{"compound": "KBaTaO4", "space_group": "I4mm", "method": "r2SCAN", "magnetization M [μB/atom]": 0.00}
{"compound": "Fr2SiCl6", "space_group": "Fm-3m", "method": "time-dependent LDA", "position of the main maximum of −Im(1/ε) in TD-DFT [eV]": 21.7}
{"compound": "Rb3YCl6", "space_group": "R-3", "system": "temperature: 300", "method": "Boltzmann equation in PET-MAD, on a structure that the potential relaxed and DFT didn't", "coherence (tunnelling) conductivity normalised to total κL at room temperature (BTE, MLIP force constants) [%]": 36, "four-phonon scattering fraction for heat-carrying phonons at room temperature (BTE, MLIP) [%]": 16, "phonon MFP at 50% of cumulative κL at room temperature from the Boltzmann transport equation with an MLIP [nm]": 13.5}
{"compound": "CsLaCdTe3", "space_group": "Cmcm", "system": "element: Cs", "method": "PBEsol, harmonic", "PBEsol frequency of the lowest zone-center optical mode (imaginary given as negative) [cm⁻¹]": 19, "ω_max(Γ) (PBEsol, no NAC) [cm⁻¹]": 160, "min ωph(q) over cell-doubling q (PBEsol, < 0 if imaginary) [cm⁻¹]": 6, "most negative phonon frequency (PBEsol, 0 if no imaginary modes) [cm⁻¹]": 0, "ω_max (PBEsol phonons) [cm⁻¹]": 165, "average phonon frequency (PBEsol) [cm⁻¹]": 85}
{"compound": "SnGe2O5", "space_group": "P-1", "method": "r2SCAN", "density [g cm⁻³]": 6.09, "decomposition energy (negative if stable) [meV/atom]": 117, "cohesive energy Ec [eV per atom]": 4.76}
{"compound": "GeRuTe", "space_group": "P21/c", "method": "r2SCAN", "remark": "without LO-TO splitting", "highest phonon wavenumber at q = 0 (without LO–TO splitting) [cm⁻¹]": 258}
{"compound": "Na3YF6", "space_group": "P-1", "method": "HSE06", "calculated VBM–CBM gap [eV]": 8.90}
{"compound": "MgSn2WO6", "space_group": "R3", "method": "r2SCAN", "ΔHf [eV per atom]": -2.08}
{"compound": "Bi2O2S", "space_group": "Pnnm", "method": "r2SCAN+D4", "ΔHf [eV per atom]": -1.10}
{"compound": "YHTe", "space_group": "P-6m2", "system": "temperature: 300, carriers: holes, doping: 19", "method": "r2SCAN's bands with HSE06's correction to the gap (with spin-orbit coupling)", "calculated E_gap with SO coupling [eV]": 2.13}
{"compound": "BiBeHBO4(OH)", "space_group": "P1", "method": "r2SCAN+rVV10", "calculated VBM–CBM gap [eV]": 4.48}
{"compound": "Sc2Se2S", "space_group": "Immm", "method": "r2SCAN+rVV10", "magnetization M [μB/atom]": 0.00}
{"compound": "Nb4AlC3", "space_group": "P63/mmc", "method": "r2SCAN", "ΔHf [eV per atom]": -0.65}
{"compound": "BiSbSe2S", "space_group": "Pnma", "method": "r2SCAN+rVV10", "lowest zone-centre optical mode frequency [cm⁻¹]": 16, "top of the phonon spectrum at Γ with the LO–TO correction applied [cm⁻¹]": 323, "mean wavenumber of the polar vibrational modes [cm⁻¹]": 62}
{"compound": "ordered KBr0.5Cl2.5", "space_group": "P-1", "method": "r2SCAN+rVV10", "V/N [Å³ per atom]": 28.1}
{"compound": "SeOF2", "space_group": "Pca21", "method": "r2SCAN+rVV10", "magnetization M [μB/atom]": 0.00}
{"compound": "CsTeF5", "space_group": "P1", "method": "r2SCAN", "ΔHf [eV per atom]": -2.57}
{"compound": "CaBeB", "space_group": "P-6m2", "method": "r2SCAN+rVV10", "density [g cm⁻³]": 2.24, "decomposition energy (negative if stable) [meV/atom]": 425, "cohesive energy Ec [eV per atom]": 3.94, "total DOS at the Fermi energy [per eV per atom]": 0.49}
{"compound": "ordered ReSe0.5S1.5", "space_group": "P-1", "method": "r2SCAN", "calculated minimum direct energy gap [eV]": 1.36}
{"compound": "Ac2ZnO4", "space_group": "Cmce", "method": "r2SCAN", "calculated minimum direct energy gap [eV]": 1.64}
{"compound": "Li2MoO4", "space_group": "Pmn21", "method": "r2SCAN+rVV10", "ΔHf [eV per atom]": -2.29, "lab value": "Li2MoO4 (hexagonal, R-3): formation enthalpy = -1521 kJ/mol"}
{"compound": "TbNi2Sb2", "space_group": "P4/nmm", "method": "r2SCAN", "ΔHf [eV per atom]": -0.61}
{"compound": "CaGaAl", "space_group": "Pnma", "method": "r2SCAN", "energy width of the hyperbolic regime [eV]": 0.00, "chroma": 4, "color coordinate L*": 81, "CIE a*": -2, "b* color value (+ yellow, − blue)": -4, "minimum plasma energy over polarizations [eV]": 2.10}
{"compound": "LaCrF6", "space_group": "R-3", "method": "r2SCAN+U", "B [GPa]": 91, "modulus of elasticity in shear [GPa]": 46, "Young's modulus E [GPa]": 117}
{"compound": "BeSnF4", "space_group": "C2", "method": "DD-RSH-CAM with spin-orbit coupling", "calculated VBM–CBM gap [eV]": 7.68}
{"compound": "Dy5ZrS8", "space_group": "Immm", "method": "PBEsol", "density [g cm⁻³]": 6.12, "total DOS at the Fermi energy [per eV per atom]": 0.34}
{"compound": "Tl2HgGeTe4", "space_group": "I-42m", "method": "r2SCAN", "optical dielectric constant": 14.15}
{"compound": "Hg2Zn2(SO4)3", "space_group": "C2", "method": "HSE06", "calculated minimum direct energy gap [eV]": 4.70}
{"compound": "RaPoO3", "space_group": "R3c", "method": "r2SCAN", "ΔHf [eV per atom]": -1.92}
{"compound": "PtAg", "space_group": "P63/mmc", "method": "r2SCAN", "decomposition energy (negative if stable) [meV/atom]": 6, "total DOS at the Fermi energy [per eV per atom]": 0.38}
{"compound": "TiSe3", "space_group": "P21/m", "system": "temperature: 600, doping: 21", "method": "r2SCAN", "inertial (conductivity) effective mass at 10²¹ electrons/cm³ and 600 K [m₀]": 0.55, "Fermi surface complexity factor at an electron concentration of 10²¹ cm⁻³ and 600 K": 9.2, "best-axis power factor S²σ at optimal electron doping at 600 K for a relaxation time of 10 fs [μW/(cm K²)]": 207.0, "conductivity effective mass m*c at 600 K for a hole concentration of 10²¹ cm⁻³ [m₀]": 0.99, "Fermi surface complexity factor at a hole concentration of 10²¹ cm⁻³ and 600 K": 1.7, "p-type PF_max (best axis, 600 K, τ = 10 fs) [μW/(cm K²)]": 49.0}
{"compound": "KPdP", "space_group": "P4/mmm", "method": "r2SCAN", "ΔHf [eV per atom]": -0.51}